Calculated properties

Within GGA-PBEsol, HfTaSi2 (No. 123) (same cell size and shape as HfTaAl2) is found to have a computed band gap of 0.00 eV.